First-principles data

compound, space group, case, theory, remark, result
LaNi2SnSb, "P4/nmm, #129", -, r2SCAN, -, ρ × λ (worst axis) 25.0 ×10⁻¹⁶ Ω m²
Ba2CuTi2F14, "C2/c, #15", -, r²SCAN+U, -, absolute value of eQV_zz/h at the copper nucleus 88.7 MHz; highest Cu NQR frequency 48.8 MHz; zz component of the Ti electric-field-gradient tensor in its principal axis system 3.17 ×10²¹ V/m²; EFG asymmetry parameter η at the Ti site 0.77; absolute value of eQV_zz/h at the titanium nucleus 19.0 MHz; highest Ti NQR frequency 3.81 MHz
ScHf2Rh4Zn, "R-3m, #166", -, r2SCAN, -, atomic volume 16.0 A^3/atom
Bi4Ru6O19, "P1, #1", 99Ru Mössbauer resonance, r2SCAN, -, mean isomer shift δ with respect to metallic ruthenium -0.08 mm/s
Ca2PtCu3Al4, P-4m2, -, r2SCAN, -, atomic volume 18.0 A^3/atom
YZr2Cu4Si4, "Immm, #71", -, r2SCAN, -, Y 4d PDOS at EF (states/eV/Y atom) 0.73; Zr 4d PDOS at EF (states/eV/Zr atom) 1.08; Cu 3d PDOS at EF (states/eV/Cu atom) 0.10; Si 3p PDOS at EF (states/eV/Si atom) 0.17
LaAu2Bi, "P63/mmc, #194", -, r²SCAN+rVV10, "metallic, and in good metals electrons carry most of the heat", Pugh's ductility index (B/G) 4.81; longitudinal wave velocity 2.96 km/s; shear sound velocity 1.19 km/s; average sound speed v_avg 1.35 km/s; Debye temperature θD 138 K; minimum lattice contribution to the thermal conductivity 0.35 W/(m K)
Li2V6O13, C2/m, -, r²SCAN+U, -, zz component of the Li electric-field-gradient tensor in its principal axis system -0.14 ×10²¹ V/m²; EFG asymmetry parameter η at the Li site 0.97; absolute value of eQV_zz/h at the lithium nucleus 0.134 MHz; highest Li NQR frequency 0.077 MHz
YbVO3, "P-1, #2", -, r²SCAN+U, -, Yb 5d PDOS at EF (states/eV/Yb atom) 0.019; Yb 4f PDOS at EF (states/eV/Yb atom) 2.60; V 3d PDOS at EF (states/eV/V atom) 0.32; O 2p PDOS at EF (states/eV/O atom) 0.055
BaPtP, "P-6m2, #187", -, r2SCAN, -, ⟨q_Bader⟩(Ba) 1.33 e; ⟨q_Bader⟩(Pt) -0.76 e; ⟨q_Bader⟩(P) -0.57 e
B2 LaZn, -, -, r2SCAN, -, ⟨q_Bader⟩(La) 1.11 e; ⟨q_Bader⟩(Zn) -1.11 e
LaPt4Al, "Cmmm, #65", -, r2SCAN, -, La 5d PDOS at EF (states/eV/La atom) 0.26; La 4f PDOS at EF (states/eV/La atom) 0.035; Pt 5d PDOS at EF (states/eV/Pt atom) 0.20; Al 3p PDOS at EF (states/eV/Al atom) 0.23
LaThN2, "R-3m, #166", -, r2SCAN, -, Th 5f electron count per atom (filled states) 0.6; occupied Th 5f band center relative to the Fermi level -2.61 eV; N 2p electron count per atom (filled states) 3.9; occupied N 2p band center relative to the Fermi level -3.09 eV
La5AuSi2, "I4/mcm, #140", -, r2SCAN, -, compression modulus 51 GPa
Ag3TiSe4, P-43m, -, r²SCAN+rVV10, -, real dielectric function ε1(633 nm) 5.1; dielectric loss factor ε″ at 633 nm wavelength 0.45
MgZr2Al, "P4/mmm, #123", -, r2SCAN, -, ρ × λ (worst axis) 18.0 ×10⁻¹⁶ Ω m²